Computed values

HSE06 gives monoclinic AsO7VZn2 (Cm) a calculated widest gap near the Fermi level of 4.170 eV and a calculated gap between filled and empty levels of 4.170 eV. PBEsol gives PbSi3O8 (C2) a lattice constant a of 7.055 Å, a lattice constant b of 7.019 Å and a lattice constant c of 7.363 Å.